Computed values

Al4 Ni1 Pd1 Sr2 (No. 38) | DFT-r2SCAN | shear modulus: 37.9 GPa | Young's modulus: 93.5 GPa | Poisson ratio: 0.23 | density: 4.29 g/cm³ | hydrostatic bulk modulus: 56.1 GPa | universal anisotropy index: 0.62